- Fe2Ru3Ga (space group P-3m1): DFT (r2SCAN) maximum local magnetic moment 3.12 μ_B, net magnetization 0.00 T, magnitude of the spin polarisation P at the Fermi energy 0.00 %, energy gain of the FM state over the most stable alternative spin configuration -59 meV per magnetic atom
- KMoO2 (space group No. 166): r2SCAN+U theoretical density 5.03 g/cm³, energy relative to competing phases 5 meV/atom
- BaNi4O8 (space group No. 166): r2SCAN+U maximum local magnetic moment 1.67 μ_B, net magnetization 0.00 T, energy gain of the FM state over the most stable alternative spin configuration -2 meV per magnetic atom
- MoPd15Be16 (space group No. 225): DFT (PBEsol) cell volume per atom 11 A^3/atom